Calculated properties

crystal & symmetry & case & theory & relative change in the (0001) interplanar spacing [%] \\
\hline
rhombohedral Sn$_{3}$Si$_{7}$ & R3m & -1% biaxial strain in the (0001) plane & DFT (PBEsol) & 0.483 \\
rhombohedral Ti$_{2}$CSi & R$\bar{3}$m & +0.8% biaxial strain in the (0001) plane & DFT (PBEsol) & -0.538 \\
rhombohedral Sb$_{2}$Se$_{2}$Te & R$\bar{3}$m & +1% biaxial strain in the (0001) plane & PBE+D3(BJ) & -1.139 \\
trigonal ReMoS$_{3}$Se & P3m1 & +1.5% biaxial strain in the (0001) plane & PBE+D3(BJ) & -1.216 \\
trigonal GeBiSb$_{3}$Te$_{7}$ & P3m1 & +3% biaxial strain in the (0001) plane & rev-vdW-DF2 & -3.206 \\
rhombohedral AlGa$_{3}$O$_{6}$ & R3 & +1% biaxial strain in the (0001) plane & DFT (PBE) & -0.646 \\
trigonal VZrS$_{4}$ & P$\bar{3}$m1 & +0.5% biaxial strain in the (0001) plane & PBE+D3(BJ) & -0.191 \\
hexagonal ReMo$_{2}$NbS$_{8}$ & P$\bar{6}$m2 & -1% biaxial strain in the (0001) plane & PBE+D3(BJ) & 0.331 \\
LaIr3Si2 & P6/mmm & -3% biaxial strain in the (0001) plane & DFT (PBE) & 2.207 \\
trigonal AlInCu$_{2}$O$_{4}$ & P$\bar{3}$m1 & -1.6% biaxial strain in the (0001) plane & DFT (PBEsol) & 0.794 \\
rhombohedral In$_{2}$Ni$_{4}$MnLu & R$\bar{3}$m & +1.6% biaxial strain in the (0001) plane & DFT (PBE) & -1.219 \\
In3GaTe2Se2 & P3m1 & +1% biaxial strain in the (0001) plane & PBE+D3(BJ) & -0.798 \\
hexagonal CuCaP & P6$_{3}$/mmc & +1% biaxial strain in the (0001) plane & r2SCAN meta-GGA & -0.698 \\
rhombohedral yttrium orthoaluminate & R$\bar{3}$c & +2% biaxial strain in the (0001) plane & DFT (PBE) & -0.901 \\
trigonal TiHf$_{2}$S$_{3}$Se$_{3}$ & P3m1 & +1.2% biaxial strain in the (0001) plane & PBE+D3(BJ) & -0.499 \\
trigonal CdMg$_{2}$PAs & P3m1 & +2.4% biaxial strain in the (0001) plane & DFT (PBE) & -1.568 \\
trigonal Cd$_{2}$MgTe$_{3}$ & P3m1 & +1% biaxial strain in the (0001) plane & DFT (PBEsol) & -0.851 \\
trigonal GeSSe & P$\bar{3}$m1 & +1.5% biaxial strain in the (0001) plane & PBE+D3(BJ) & -1.601 \\
trigonal GeBi$_{2}$Sb$_{2}$Se$_{7}$ & P3m1 & +0.5% biaxial strain in the (0001) plane & rVV10 & -0.550 \\
hexagonal Br$_{2}$NbP$_{2}$W & P$\bar{6}$m2 & (0001) plane strained biaxially by -0.8% & rev-vdW-DF2 & 0.533 \\
Ta2Mo2S7Se & P3m1 & +0.75% biaxial strain in the (0001) plane & PBE+D3(BJ) & -0.204 \\
LuInGa2O6 & P-3m1 & -3% biaxial strain in the (0001) plane & DFT (PBEsol) & 3.151 \\
MgZnO2 & P3m1 & -0.75% biaxial strain in the (0001) plane & DFT (PBEsol) & 0.838 \\
h-BN & P63/mmc & -1.5% biaxial strain in the (0001) plane & rev-vdW-DF2 & -0.242 \\
trigonal InBNSb & P3m1 & +1.2% biaxial strain in the (0001) plane & r2SCAN meta-GGA & -0.351 \\
trigonal Al$_{4}$In$_{2}$N$_{5}$Sb & P3m1 & +2% biaxial strain in the (0001) plane & rev-vdW-DF2 & -0.786 \\
trigonal MoWTe$_{4}$ & P$\bar{3}$m1 & +0.75% biaxial strain in the (0001) plane & rev-vdW-DF2 & -0.378 \\
trechmannite (AgAsS$_{2}$) & - & -2% biaxial strain in the (0001) plane & DFT (PBEsol) & 4.200 \\
rhombohedral Sc$_{4}$Te$_{2}$Se & R$\bar{3}$m & -3% biaxial strain in the (0001) plane & DFT (PBEsol) & 2.768 \\
SnSiGe2 & R3m & +2% biaxial strain in the (0001) plane & DFT (PBE) & -0.756 \\
GaAlO3 & R3c & -1.5% biaxial strain in the (0001) plane & DFT (PBEsol) & 0.961 \\
trigonal MoNbS$_{4}$ & P$\bar{3}$m1 & +1.6% biaxial strain in the (0001) plane & r²SCAN+D3(BJ) & -0.517 \\